Simulation summary

| formula | space group | system | functional | remark | highest zone-center phonon frequency [cm-1] |
|---|---|---|---|---|---|
| MnBi2 | Pnnm | lattice parameters set to MnSb2 values | PBEsol | without LO-TO splitting | 316 |
| molybdenum dinitride (MoN2) | P63/mmc | -2.4% uniaxial strain parallel to [11-20] | PBEsol | without LO-TO splitting | 1149 |
| ScIrGa2 | Cmcm | - | PBEsol | without LO-TO splitting | 235 |
| Ca3Sb2S4Te2 | R-3m | -1.5% biaxial strain in the (0001) plane | MACE-MPA-0+D3(BJ) (machine-learned potential) | without LO-TO splitting | 303 |
| LiCd2AlSe4 | I-4 | at 4 GPa | PBEsol | without LO-TO splitting | 436 |
| ordered In0.5Ga0.5S | P3m1 | - | PET-OMat-S+D3(BJ) (machine-learned potential) | without LO-TO splitting | 321 |
| Ta3W5 | Im-3m | - | PBEsol | without LO-TO splitting | 212 |
| Au2Ag5 | C2/m | - | PBEsol | without LO-TO splitting | 162 |